Computed values

Zn12Cr in Im-3, in the CrAl12 lattice; DFT-PBEsol; mean nearest-neighbour distance 2.685 Å; Zn-site bond length averaged over the 11 nearest neighbours 2.783 Å
delafossite CuScO2 in R-3m, +4.5% biaxial strain in (11-20), no Poisson relaxation; DFT-HSE06; mean nearest-neighbour distance 1.980 Å; shortest center-to-vertex distance in the O coordination polyhedron 1.918 Å; longest O–neighbour distance in the first coordination sphere 1.918 Å
NaLa2TaO6 in P21/c, -1.5% biaxial strain in the (001) plane, other dimensions held; DFT-HSE06; mean nearest-neighbour distance 2.081 Å; shortest center-to-vertex distance in the O coordination polyhedron 1.969 Å; longest O–neighbour distance in the first coordination sphere 1.989 Å
InScS2 in P6_3/mmc, +1% biaxial strain in (10-10), no Poisson relaxation; DFT-HSE06; mean nearest-neighbour distance 2.740 Å; shortest center-to-vertex distance in the In coordination polyhedron 3.179 Å; longest In–neighbour distance in the first coordination sphere 3.197 Å
NbWRuNi5 in Pmm2, -3% biaxial strain in the (001) plane, other dimensions held; DFT-r2SCAN; mean nearest-neighbour distance 2.504 Å; shortest center-to-vertex distance in the Ni coordination polyhedron 2.466 Å; longest Ni–neighbour distance in the first coordination sphere 2.617 Å
SnAuNi2 in F-43m, in the Ni2CuSn lattice; DFT-r2SCAN; mean nearest-neighbour distance 2.569 Å; Au-site bond length averaged over the 8 nearest neighbours 2.569 Å
Li2HAsS4 in P1, in the Li2HPS4 lattice; DFT-HSE06; mean nearest-neighbour distance 2.003 Å; As-site bond length averaged over the 4 nearest neighbours 2.170 Å
InCdRbI4Br2 in C2, +1.5% biaxial strain in (001), no Poisson relaxation; DFT-HSE06; mean nearest-neighbour distance 2.917 Å; shortest center-to-vertex distance in the I coordination polyhedron 2.921 Å; longest I–neighbour distance in the first coordination sphere 3.029 Å